F at the Σ9 (221)[1-10] symmetric tilt grain boundary in bcc Mo, one solute atom per 0.89 nm² / r2SCAN meta-GGA (remark: not checked against measurements) / free-surface segregation energy from a substitutional site in bulk Mo (negative if bound) (solute left where the cleavage finds it): -5.40 eV